Computed values

According to PBEsol, quasi-harmonic to first order, Ti₂Ni₅Pt (space group No. 63) has an orientationally averaged linear TEC α at room temperature (GGA-PBEsol) of 9.4 ×10⁻⁶ K⁻¹, an average linear thermal expansion coefficient from 300 to 1000 K calculated with PBEsol of 10.1 ×10⁻⁶ K⁻¹ and a thermodynamic Gruneisen parameter γth from PBEsol at room temperature of 1.93.

At the PBEsol, quasi-harmonic to first order level, Cs₂MgHgF₆ (space group No. 225) shows an orientationally averaged linear TEC α at room temperature (GGA-PBEsol) of 20.6 ×10⁻⁶ K⁻¹, a thermodynamic Gruneisen parameter γth from PBEsol at room temperature of 1.64 and a thermal pressure coefficient αK_T at room temperature (PBEsol) of 3.76 MPa/K.

According to PBEsol, quasi-harmonic to first order, LuIr₂B₂ (space group No. 70) has an orientationally averaged linear TEC α at room temperature (GGA-PBEsol) of 6.3 ×10⁻⁶ K⁻¹, a thermodynamic Gruneisen parameter γth from PBEsol at room temperature of 1.59, a thermal pressure coefficient αK_T at room temperature (PBEsol) of 3.90 MPa/K, a coefficient of linear thermal expansion parallel to the a axis at room temperature calculated with PBEsol of 38.5 ×10⁻⁶ K⁻¹, a b-axis coefficient of thermal expansion αb at room temperature calculated with PBEsol of 1.7 ×10⁻⁶ K⁻¹ and a c-axis coefficient of thermal expansion αc at room temperature calculated with PBEsol of -21.4 ×10⁻⁶ K⁻¹.

According to PBEsol, quasi-harmonic to first order, α-LiBO₂ has an orientationally averaged linear TEC α at room temperature (GGA-PBEsol) of 17.5 ×10⁻⁶ K⁻¹, a thermodynamic Gruneisen parameter γth from PBEsol at room temperature of 0.59 and a thermal pressure coefficient αK_T at room temperature (PBEsol) of 1.54 MPa/K.

According to PBEsol, quasi-harmonic to first order, K₂O₂ (space group No. 64) has an orientationally averaged linear TEC α at room temperature (GGA-PBEsol) of 29.7 ×10⁻⁶ K⁻¹ and a thermodynamic Gruneisen parameter γth from PBEsol at room temperature of 1.54.

According to PBEsol, quasi-harmonic to first order, V₄O₇(OH) (space group No. 6) has an orientationally averaged linear TEC α at room temperature (GGA-PBEsol) of 8.3 ×10⁻⁶ K⁻¹, an average linear thermal expansion coefficient from 300 to 1000 K calculated with PBEsol of 10.3 ×10⁻⁶ K⁻¹ and a thermodynamic Gruneisen parameter γth from PBEsol at room temperature of 1.42.

According to PBEsol, quasi-harmonic to first order, CaRh3B2 (space group P6/mmm) has an orientationally averaged linear TEC α at room temperature (GGA-PBEsol) of 8.4 ×10⁻⁶ K⁻¹, an average linear thermal expansion coefficient from 300 to 1000 K calculated with PBEsol of 9.5 ×10⁻⁶ K⁻¹, a thermodynamic Gruneisen parameter γth from PBEsol at room temperature of 1.88, a coefficient of linear thermal expansion parallel to the a axis at room temperature calculated with PBEsol of 8.1 ×10⁻⁶ K⁻¹, a b-axis coefficient of thermal expansion αb at room temperature calculated with PBEsol of 8.1 ×10⁻⁶ K⁻¹ and a c-axis coefficient of thermal expansion αc at room temperature calculated with PBEsol of 9.0 ×10⁻⁶ K⁻¹.

At the PBEsol, quasi-harmonic to first order level, Li₄NF (space group No. 88) shows an orientationally averaged linear TEC α at room temperature (GGA-PBEsol) of 16.2 ×10⁻⁶ K⁻¹, an average linear thermal expansion coefficient from 300 to 1000 K calculated with PBEsol of 20.9 ×10⁻⁶ K⁻¹, a thermodynamic Gruneisen parameter γth from PBEsol at room temperature of 0.80 and a thermal pressure coefficient αK_T at room temperature (PBEsol) of 2.58 MPa/K.

At the PBEsol, quasi-harmonic to first order level, MoMnP (space group No. 189) shows an orientationally averaged linear TEC α at room temperature (GGA-PBEsol) of 7.3 ×10⁻⁶ K⁻¹, an average linear thermal expansion coefficient from 300 to 1000 K calculated with PBEsol of 8.2 ×10⁻⁶ K⁻¹, a thermodynamic Gruneisen parameter γth from PBEsol at room temperature of 2.03 and a thermal pressure coefficient αK_T at room temperature (PBEsol) of 6.24 MPa/K.

According to PBEsol, quasi-harmonic to first order, Lu₂O₂(SO₄) (space group No. 15) has an orientationally averaged linear TEC α at room temperature (GGA-PBEsol) of 12.1 ×10⁻⁶ K⁻¹, an average linear thermal expansion coefficient from 300 to 1000 K calculated with PBEsol of 13.4 ×10⁻⁶ K⁻¹, a thermodynamic Gruneisen parameter γth from PBEsol at room temperature of 1.85 and a thermal pressure coefficient αK_T at room temperature (PBEsol) of 4.85 MPa/K.

According to PBEsol, quasi-harmonic to first order, PtCu₃Zn₄ (space group No. 139) has an orientationally averaged linear TEC α at room temperature (GGA-PBEsol) of 16.2 ×10⁻⁶ K⁻¹, a thermodynamic Gruneisen parameter γth from PBEsol at room temperature of 2.27, a coefficient of linear thermal expansion parallel to the a axis at room temperature calculated with PBEsol of 44.6 ×10⁻⁶ K⁻¹, a b-axis coefficient of thermal expansion αb at room temperature calculated with PBEsol of 44.6 ×10⁻⁶ K⁻¹ and a c-axis coefficient of thermal expansion αc at room temperature calculated with PBEsol of -40.5 ×10⁻⁶ K⁻¹.

At the PBEsol, quasi-harmonic to first order level, Li₂RhCdIn (space group No. 166) shows an orientationally averaged linear TEC α at room temperature (GGA-PBEsol) of 17.7 ×10⁻⁶ K⁻¹, a thermodynamic Gruneisen parameter γth from PBEsol at room temperature of 1.52, a coefficient of linear thermal expansion parallel to the a axis at room temperature calculated with PBEsol of 15.6 ×10⁻⁶ K⁻¹, a b-axis coefficient of thermal expansion αb at room temperature calculated with PBEsol of 15.6 ×10⁻⁶ K⁻¹ and a c-axis coefficient of thermal expansion αc at room temperature calculated with PBEsol of 21.7 ×10⁻⁶ K⁻¹.

At the PBEsol, quasi-harmonic to first order level, Pd₄Sn₇Bi (space group No. 215) shows an orientationally averaged linear TEC α at room temperature (GGA-PBEsol) of 14.0 ×10⁻⁶ K⁻¹, an average linear thermal expansion coefficient from 300 to 1000 K calculated with PBEsol of 14.4 ×10⁻⁶ K⁻¹, a thermodynamic Gruneisen parameter γth from PBEsol at room temperature of 2.12 and a thermal pressure coefficient αK_T at room temperature (PBEsol) of 3.79 MPa/K.

At the PBEsol, quasi-harmonic to first order level, Pr3Ta2N6 (space group I4/mmm) shows an orientationally averaged linear TEC α at room temperature (GGA-PBEsol) of 8.4 ×10⁻⁶ K⁻¹, an average linear thermal expansion coefficient from 300 to 1000 K calculated with PBEsol of 9.3 ×10⁻⁶ K⁻¹, a thermodynamic Gruneisen parameter γth from PBEsol at room temperature of 1.94 and a thermal pressure coefficient αK_T at room temperature (PBEsol) of 4.44 MPa/K.

At the PBEsol, quasi-harmonic to first order level, calcite-type ScBO₃ shows an orientationally averaged linear TEC α at room temperature (GGA-PBEsol) of 5.2 ×10⁻⁶ K⁻¹, an average linear thermal expansion coefficient from 300 to 1000 K calculated with PBEsol of 6.6 ×10⁻⁶ K⁻¹, a thermodynamic Gruneisen parameter γth from PBEsol at room temperature of 0.94, a coefficient of linear thermal expansion parallel to the a axis at room temperature calculated with PBEsol of 2.0 ×10⁻⁶ K⁻¹, a b-axis coefficient of thermal expansion αb at room temperature calculated with PBEsol of 2.0 ×10⁻⁶ K⁻¹ and a c-axis coefficient of thermal expansion αc at room temperature calculated with PBEsol of 11.5 ×10⁻⁶ K⁻¹. In experiments on it, the linear thermal expansion coefficient is 1.24 10⁻⁶/K (calcite type, in the basal plane, 298 K) and the linear thermal expansion coefficient is 9.72 10⁻⁶/K (calcite type, along c, 298 K).

At the PBEsol, quasi-harmonic to first order level, Hf2NbB4N (space group P63/mmc) shows an orientationally averaged linear TEC α at room temperature (GGA-PBEsol) of 5.4 ×10⁻⁶ K⁻¹, an average linear thermal expansion coefficient from 300 to 1000 K calculated with PBEsol of 6.9 ×10⁻⁶ K⁻¹ and a thermodynamic Gruneisen parameter γth from PBEsol at room temperature of 1.57.

According to PBEsol, quasi-harmonic to first order, Sc2FeRh4SiB2 (space group P4/mbm) has an orientationally averaged linear TEC α at room temperature (GGA-PBEsol) of 8.2 ×10⁻⁶ K⁻¹, an average linear thermal expansion coefficient from 300 to 1000 K calculated with PBEsol of 9.2 ×10⁻⁶ K⁻¹, a thermodynamic Gruneisen parameter γth from PBEsol at room temperature of 1.91 and a thermal pressure coefficient αK_T at room temperature (PBEsol) of 5.57 MPa/K.

At the PBEsol, quasi-harmonic to first order level, KAcPoTe (space group No. 187) shows an orientationally averaged linear TEC α at room temperature (GGA-PBEsol) of 19.4 ×10⁻⁶ K⁻¹ and a thermodynamic Gruneisen parameter γth from PBEsol at room temperature of 1.35.

At the PBEsol, quasi-harmonic to first order level, Ta₃C₂N (space group No. 166) shows an orientationally averaged linear TEC α at room temperature (GGA-PBEsol) of 5.0 ×10⁻⁶ K⁻¹, an average linear thermal expansion coefficient from 300 to 1000 K calculated with PBEsol of 6.1 ×10⁻⁶ K⁻¹, a thermodynamic Gruneisen parameter γth from PBEsol at room temperature of 1.80 and a thermal pressure coefficient αK_T at room temperature (PBEsol) of 5.11 MPa/K.

According to PBEsol, quasi-harmonic to first order, LiCuS (space group P4/nmm) has an orientationally averaged linear TEC α at room temperature (GGA-PBEsol) of 28.0 ×10⁻⁶ K⁻¹, a thermodynamic Gruneisen parameter γth from PBEsol at room temperature of 1.95 and a thermal pressure coefficient αK_T at room temperature (PBEsol) of 5.38 MPa/K.

At the PBEsol, quasi-harmonic to first order level, BaZnPF (space group No. 129) shows an orientationally averaged linear TEC α at room temperature (GGA-PBEsol) of 16.1 ×10⁻⁶ K⁻¹, an average linear thermal expansion coefficient from 300 to 1000 K calculated with PBEsol of 16.9 ×10⁻⁶ K⁻¹, a thermodynamic Gruneisen parameter γth from PBEsol at room temperature of 1.46, a coefficient of linear thermal expansion parallel to the a axis at room temperature calculated with PBEsol of 17.2 ×10⁻⁶ K⁻¹, a b-axis coefficient of thermal expansion αb at room temperature calculated with PBEsol of 17.2 ×10⁻⁶ K⁻¹ and a c-axis coefficient of thermal expansion αc at room temperature calculated with PBEsol of 14.0 ×10⁻⁶ K⁻¹.

According to PBEsol, quasi-harmonic to first order, KSbB2O6 (space group Cc) has an orientationally averaged linear TEC α at room temperature (GGA-PBEsol) of 13.3 ×10⁻⁶ K⁻¹, an average linear thermal expansion coefficient from 300 to 1000 K calculated with PBEsol of 15.0 ×10⁻⁶ K⁻¹, a thermodynamic Gruneisen parameter γth from PBEsol at room temperature of 0.97 and a thermal pressure coefficient αK_T at room temperature (PBEsol) of 2.09 MPa/K.

According to PBEsol, quasi-harmonic to first order, LaAgAu (space group No. 62) has an orientationally averaged linear TEC α at room temperature (GGA-PBEsol) of 14.3 ×10⁻⁶ K⁻¹, an average linear thermal expansion coefficient from 300 to 1000 K calculated with PBEsol of 14.6 ×10⁻⁶ K⁻¹, a thermodynamic Gruneisen parameter γth from PBEsol at room temperature of 1.99 and a thermal pressure coefficient αK_T at room temperature (PBEsol) of 3.55 MPa/K.

According to PBEsol, quasi-harmonic to first order, hexagonal Laves phase ZrAl₂ has an orientationally averaged linear TEC α at room temperature (GGA-PBEsol) of 9.6 ×10⁻⁶ K⁻¹, an average linear thermal expansion coefficient from 300 to 1000 K calculated with PBEsol of 10.4 ×10⁻⁶ K⁻¹, a thermodynamic Gruneisen parameter γth from PBEsol at room temperature of 1.57 and a thermal pressure coefficient αK_T at room temperature (PBEsol) of 3.37 MPa/K.